First-principles data

formula & space group & case & theory & remark & result \\
\hline
NiPtAg$_2$O$_4$ & P2/m & +3% uniaxial strain along [010], other dimensions held & DFT-PBEsol & - & energy relative to the unstrained cell 8.515 meV/atom; uniaxial stress, positive in tension 7.021 GPa \\
Zn3CdSSe2Te & P1 & +1.6% uniaxial strain along [001], other dimensions held & DFT-PBEsol & doubtful & static dielectric constant 11.2 \\
AgCu$_2$Zn$_4$ & I4/mmm & on the lattice of MgCu2Zn4 & DFT-r2SCAN & - & density of states within about 0.2 eV of the Fermi level 0.220 states/eV per atom \\
CuCd$_2$GaSe$_4$ & I$\bar{4}$ & -3.6% biaxial strain in the (110) plane, other dimensions held & GLLB-SC & - & theoretical band gap 1.17 eV \\
Ba2PSbO6 & Fm-3m & - & DFT-PBEsol & - & lowest optical phonon at the zone centre (negative if imaginary) -76.20 cm⁻¹; mean electronic relative permittivity 5.739; long-wavelength refractive index (mean over directions) 2.396; birefringence (extraordinary less ordinary index) 0.000 \\
BeCdGe$_2$P$_4$ & I$\bar{4}$ & - & DFT-PBEsol & without LO-TO splitting & highest zone-center phonon 535 cm⁻¹ \\
HfSiC$_2$ & P6$_3$mc & at 5 GPa & DFT-r2SCAN & - & volume 12.8 Å³ per atom \\
GdNiAs & P6$_3$/mmc & on the lattice of LaNiAs & PBEsol+SOC & - & magnetic moment 2.36 μB per atom \\
Ge4SnTe5 & R-3m & - & DFT-PBEsol & - & formation energy -0.13 eV per atom \\
PrPdSn & P$\bar{6}$2m & - & MS1 & doubtful: it includes the strain energy of another functional's geometry & formation energy -1.09 eV per atom \\
ScC$_3$O$_6$H$_3$ & R3m & - & DFT-PBEsol & - & theoretical smallest direct gap 3.465 eV \\
MnAl$_5$ & P$\bar{6}$2m & +0.5% biaxial strain in the (0001) plane & vdW-DF3-opt1 & without LO-TO splitting & highest zone-center phonon 413 cm⁻¹ \\
HgMg$_5$S$_3$Se$_3$ & P3m1 & - & evGW0@r2SCAN & - & theoretical band gap 2.61 eV \\
ScPtAg & I4mm & - & DFT (LDA) & - & volume 16.8 Å³ per atom \\
monoclinic GaTe & C2/m & - & r2SCAN+D3(BJ) & - & mean distance from Ga to its 4 nearest neighbours 2.606 Å \\
ZnTlAlSe$_3$Te & P1 & -0.5% biaxial strain in the (001) plane & DFT-PBEsol & without LO-TO splitting & highest zone-center phonon 349 cm⁻¹ \\
AgIn$_2$BiI$_6$ & R3 & - & HISS & - & electron effective mass 0.40 electron masses \\
Cs2CuAgPo2 & P-4m2 & - & r2SCAN+D3(BJ)-ATM & doubtful: the cell and its end members may not have kept one structure & energy of mixing from CsAgPo and CsCuPo in the P4/nmm structure 21.02 meV/atom \\
NiCuAl & Cmcm & - & PET-OMat-S (machine-learned potential) & without LO-TO splitting & highest zone-center phonon 330 cm⁻¹ \\
Cu3Au-type HfIr$_3$ & - & - & PET-OMat-S (machine-learned potential) & without LO-TO splitting & highest zone-center phonon 170 cm⁻¹ \\
HfZrCu$_2$ & P4mm & - & WC & - & density of states within about 0.2 eV of the Fermi level 0.565 states/eV per atom; mean Fermi velocity 4.755 10⁵ m/s \\
MgZrRhZn & F$\bar{4}$3m & - & rSCAN & - & volume 16.8 Å³ per atom \\
Tl2PtCl6 & Fm-3m & - & DFT-HSE06 & - & theoretical band gap 2.74 eV \\
Cs2HfBr4I2 & I4/mmm & - & DFT-r2SCAN & - & formation energy -1.90 eV per atom \\